| Compound | Symmetry | Case | Theory | Remark | Total magnetic moment per atom [μ_B/atom] |
|---|---|---|---|---|---|
| WIrCo2 | Cmcm | (110) surface, 9.1 Å film | optB88-vdW | - | 0.36 |
| TiIrCoSi | F-43m | (110) surface, 6.3 Å film | DFT-LDA | not the ground state | 0.00 |
| Hf2VS4Se2 | C2/m | - | optB86b-vdW | - | 0.11 |
| AgCrTe2 | R-3m | (11-20) surface, 3.9 Å film | HSE06 hybrid DFT | - | 0.75 |